crystal & space group & system & theory & remark & formation energy [eV/atom] & measured \\
\hline
Ga2AlPAs2 & P3m1 & - & DFT-PBEsol & - & -0.38 & - \\
NaHS & P2$_1$/m, no. 11 & - & PET-OMAD-S+D3(BJ) (machine-learned potential) & - & -0.80 & NaHS (R-3m): formation enthalpy = -238.9 kJ/mol (298.15 K) \\
Ge$_3$Si$_3$N$_8$ & Cc, no. 9 & - & MACE-MPA-0 (machine-learned potential) & - & -0.62 & - \\
As2Se3 & - & sheet & DFT-PBEsol & doubtful: it includes the strain energy of another functional's geometry & -0.03 & - \\